HSE06 gives the (001) surface plane of ZrTaSi (space group No. 139) (14.6 Å film) (remark: doubtful: it includes the strain energy of another functional's geometry) a surface energy of 1.9 J m-2. HSE06 predicts that the (10-10) surface of WCo5 (space group P-62m) (3.8 Å film) (remark: doubtful: it includes the strain energy of another functional's geometry) has a surface energy of 1.8 J m-2.